Cd4SeTe3 [Pmm2, No. 25], biaxial ε_∥ = -4.5%, (100) plane by WC -> electron effective mass m* 0.05 mₑ
In2GaAlS5O [Cm, No. 8] by DFT-PBEsol -> electron effective mass m* 0.18 mₑ
RbInS2 [I-42d], at 3 GPa by DFT (LDA) -> electron effective mass m* 0.29 mₑ
GeZr2TiO8 [I-4] by DFT-PBEsol -> electron effective mass m* 2.25 mₑ
W3MoO12 [Amm2, No. 38] by DFT (r2SCAN) (remark: doubtful) -> electron effective mass m* 0.27 mₑ
In4Se3S [P3m1], P3m1 order with 0% unlike pairs by PBE+D3 -> electron effective mass m* 0.08 mₑ
MgCdGeSiO6 [R3, No. 146], biaxial ε_∥ = +3%, (0001) plane by mBJ -> electron effective mass m* 0.38 mₑ
ScPb2SbO6 [P4/mmm, No. 123], uniaxially strained by -1% along [110] by optB88-vdW -> electron effective mass m* 0.32 mₑ
Li4NCl [R-3m, No. 166] by GLLB-SC (remark: doubtful) -> electron effective mass m* 0.49 mₑ
MoW3S2Se6, sheet by GFN1-xTB (tight binding) -> electron effective mass m* 0.54 mₑ
CsScMo2O8 [P-3m1, No. 164], uniaxially strained by -0.5% along [1-100] by DFT (r2SCAN) -> electron effective mass m* 1.16 mₑ
LiGaSn2O6 [R3] by DFT-PBE -> electron effective mass m* 0.25 mₑ
MgCd2ZnTe4 [Cm, No. 8] by DFT-PBEsol -> electron effective mass m* 0.09 mₑ
LaNbO4 [P-4m2, No. 115] by DFT-PBEsol (remark: doubtful) -> electron effective mass m* 0.65 mₑ
hexagonal CsMgCl3 [P63/mmc, No. 194] by DFT-PBE -> electron effective mass m* 0.38 mₑ
CdI2-type HfSe2 by rev-vdW-DF2 -> electron effective mass m* 0.44 mₑ